Simulation summary

compound & symmetry & functional & result \\
\hline
monoclinic N$_{4}$Na$_{2}$NpTh & P2/m & r2SCAN & minimum neptunium–nitrogen bond distance d$_{min}$ 2.08 angstrom; minimum thorium–nitrogen bond distance d$_{min}$ 2.42 angstrom; minimum sodium–nitrogen bond distance d$_{min}$ 2.62 angstrom \\
tetragonal Mn$_{3}$Pt$_{12}$Rh & P4/mmm & r2SCAN & minimum manganese–platinum bond distance d$_{min}$ 2.76 angstrom; smallest platinum–platinum separation d$_{min}$ 2.76 angstrom; minimum rhodium–platinum bond distance d$_{min}$ 2.76 angstrom \\
orthorhombic Ba$_{2}$Se$_{4}$Ti & Pnma & r2SCAN+rVV10 & minimum titanium–selenium bond distance d$_{min}$ 2.34 angstrom; minimum barium–selenium bond distance d$_{min}$ 3.27 angstrom \\
LaPdPtIn & R3m & r2SCAN & minimum platinum–indium bond distance d$_{min}$ 2.75 angstrom; minimum palladium–indium bond distance d$_{min}$ 2.77 angstrom; minimum lanthanum–palladium bond distance d$_{min}$ 3.04 angstrom \\
Na$_3$PrY$_2$Te$_6$ & No. 12 & r2SCAN+rVV10 & minimum yttrium–tellurium bond distance d$_{min}$ 3.09 angstrom; minimum sodium–tellurium bond distance d$_{min}$ 3.17 angstrom; minimum praseodymium–tellurium bond distance d$_{min}$ 3.18 angstrom \\
orthorhombic BiGa$_{2}$Pt$_{3}$ & Cmcm & r2SCAN & minimum platinum–gallium bond distance d$_{min}$ 2.54 angstrom; minimum platinum–bismuth bond distance d$_{min}$ 2.74 angstrom \\
hexagonal LaNi$_{3}$Zn$_{2}$ & P6/mmm & r2SCAN & minimum nickel–zinc bond distance d$_{min}$ 2.44 angstrom; smallest nickel–nickel separation d$_{min}$ 2.48 angstrom; minimum lanthanum–nickel bond distance d$_{min}$ 2.82 angstrom \\
trigonal F$_{6}$IrRb$_{2}$ & P-3m1 & r2SCAN & minimum iridium–fluorine bond distance d$_{min}$ 1.95 angstrom; minimum rubidium–fluorine bond distance d$_{min}$ 2.94 angstrom \\
cubic AlNY$_{3}$ & Pm-3m & r2SCAN & minimum yttrium–nitrogen bond distance d$_{min}$ 2.38 angstrom; minimum yttrium–aluminum bond distance d$_{min}$ 3.37 angstrom \\
Y6P3TeSe2 & C2/m & r2SCAN & minimum yttrium–phosphorus bond distance d$_{min}$ 2.75 angstrom; minimum yttrium–selenium bond distance d$_{min}$ 2.97 angstrom; minimum yttrium–tellurium bond distance d$_{min}$ 3.06 angstrom \\
orthorhombic C$_{2}$Cl$_{2}$O$_{2}$ & Pbca & r2SCAN+rVV10 & minimum carbon–oxygen bond distance d$_{min}$ 1.19 angstrom; minimum carbon–chlorine bond distance d$_{min}$ 1.74 angstrom \\
triclinic C$_{17}$H$_{16}$Br$_{2}$N$_{2}$O$_{2}$Zn & P-1 & r2SCAN+rVV10 & minimum zinc–oxygen bond distance d$_{min}$ 1.98 angstrom \\